Simulation summary

According to hybrid DFT (HSE06), an Au atom occupying a Si lattice site in akimotoite (MgO₃Si) (x_Au = 25%) has a calculated largest eigenvalue gap in the neighborhood of the Fermi level of 2.194 eV, a calculated occupied-unoccupied gap of 1.970 eV, a total spin magnetic moment of the cell of 1 Bohr magnetons and a highest spin magnetic moment among all atomic sites of 0.394 Bohr magnetons. Experimentally, undoped MgO3Si (enstatite, Pbca) has a band gap of 8.8 eV (300 K, normal-incidence specular reflectance).

At the DFT (r2SCAN) level, AuPdScZn in F4̄3m, No. 216 shows a cell parameter a of 6.420 angstrom.

According to PBEsol+DMFT, Ni2In-type CoGeMn has a maximum long-time d-shell magnetic moment in the paramagnetic phase of 3.138 Bohr magnetons and a max. instantaneous d moment of 3.380 Bohr magnetons.

According to PET-OMat-S (machine-learned potential), Al₄Co₄Rh₂Ru₂Ta₃Ti in Fmm2, No. 42 has a G_VRH of 74.15 GPa, a Young's modulus E in the Hill approximation of 198.1 GPa, a maximum zone-centre vibrational frequency of the computational cell of 332.2 cm⁻¹, a mixing enthalpy with respect to P4̄m2 Ti₂RuRhCo₂Al₂ and P4̄m2 Ta₂RuRhCo₂Al₂ of 0.880 meV atom⁻¹, a ν (Hill average) of 0.336 and a longitudinal sound velocity v_l (polycrystalline) of 5.494 km/s.

At the HSE12s level, a sheet of Sb2SeTe2 in P21/m (1 layer) shows an electron affinity of 4.33 eV.

According to PET-OMAD-S (machine-learned potential), a neutral Si self-interstitial in C₃Si₂Ta in Cm, No. 8 (36-atom supercell, elemental reference states) has an E_f of 3.78 eV.

At the PET-MAD-S 1.6 (machine-learned potential) level, C₂SiW in R3m, No. 160 shows a B_0 of 237 GPa.

At the rVV10 level, a sheet of VPtSSe3 in Cm (2 layers) shows a magnetic moment of 0.16 Bohr magnetons per atom.